[ωB97X-D3(BJ)] gaseous V(O)H3⁻, doublet, anion of: trihydridooxovanadium: max. bond angle H-V-O = 115 degrees